Simulation summary

compound & symmetry & method & R at λ = 450 nm [%] & R at λ = 550 nm [%] & R at λ = 633 nm [%] & R at λ = 650 nm [%] \\
\hline
Zr-Pd-Pt compound ZrPd₂Pt₈ & C2/m, #12 & DFT (r2SCAN) & 61 & 69 & 72 & 72 \\
Mg-Pd-Au-Ga compound MgPdAuGa & F-43m, #216 & DFT (r2SCAN) & 45 & 26 & 81 & 85 \\